Calculated properties

With DFT-PBEsol, we obtain for a (10-10) film of baria (around 8 Å in thickness) an electron affinity of 1.1 eV.